Simulation summary

| compound | space group | case | theory | remark | log10 of the vacancies per host atom needed to trap half of the O (100 °C) | log10 of the vacancies per host atom needed to trap half of the O (400 °C) | log10 of the vacancies per host atom needed to trap half of the O (800 °C) |
|---|---|---|---|---|---|---|---|
| MoP (molybdenum phosphide) | P-6m2, No. 187 | V_P–O complex | PBEsol on rescaled r²SCAN geometries | not checked against measurements | -37.3 | -21.0 | -13.5 |
| Nb2N (diniobium nitride) | P-31m, No. 162 | V_N–O complex, the lowest of the inequivalent N sites | RPBE on rescaled r²SCAN geometries | not checked against measurements; includes the vacancy's move to another kind of site | -23.0 | -12.9 | -8.2 |
| MoSi2 (molybdenum disilicide) | I4/mmm, No. 139 | V_Mo–O complex | r²SCAN+rVV10 on rescaled r²SCAN geometries | not checked against measurements | -47.6 | -26.9 | -17.2 |